Computed values

We ran HSE on Ag replacing B in cubic boron monoarsenide (No. 216) and found that its shortest Ag–As bond length, q = -2 is 2.31 Å and its off-center displacement of Ag (charge state -2) is 0.06 Å.